DFT results

1. yttrium gallium nitride (Y<sub>4</sub>Ga<sub>2</sub>N) [I4/mmm]: GGA-PBEsol incompressibility 78 GPa
2. Mg4PdAl [I422]: EAM (force field) incompressibility 59 GPa
3. Mg<sub>2</sub>PdAu<sub>8</sub> intermetallic [C2/m]: PET-OMAD-S (machine-learned potential) incompressibility 142 GPa
4. BaAg<sub>2</sub>InSn intermetallic [Imm2]: PET-MAD-S 1.6 (machine-learned potential) incompressibility 47 GPa
5. B<sub>2</sub>BaGeO<sub>6</sub> [R-3]: MACE-MPA-0 (machine-learned potential) incompressibility 105 GPa
6. Mn<sub>2</sub>SSe<sub>2</sub> [R-3m]: rVV10 incompressibility 37 GPa
7. Sr<sub>2</sub>CuAgZn intermetallic [Cm]: r²SCAN incompressibility 32 GPa
8. gadolinium palladium silicide (GdPd<sub>2</sub>Si) [Pnma]: GGA-PBEsol incompressibility 137 GPa
9. zirconium titanium nickel germanide (ZrTiNi<sub>2</sub>Ge<sub>2</sub>) [P-4m2]: HSE incompressibility 157 GPa
10. SeTeV<sub>6</sub> [Pm-3]: r²SCAN incompressibility 189 GPa
11. ZrTiPd intermetallic [P4/mmm]: PET-OMAD-S (machine-learned potential) incompressibility 130 GPa
12. copper hafnium selenide (Cu<sub>2</sub>HfSe<sub>3</sub>) [C2/m]: MACE-MPA-0 (machine-learned potential) incompressibility 42 GPa
13. CsNa4LiBi2 [P3m1]: GGA-PBEsol incompressibility 13 GPa
14. Pd<sub>3</sub>CuZn intermetallic [Cmcm]: GGA-PBEsol incompressibility 181 GPa
15. Br<sub>2</sub>Cl<sub>2</sub>Li<sub>2</sub>Mn [Pmm2]: r²SCAN incompressibility 24 GPa
16. cobalt ruthenium nickel silicide (CoRu<sub>3</sub>Ni<sub>4</sub>Si<sub>4</sub>) [Pm]: GGA-PBEsol incompressibility 252 GPa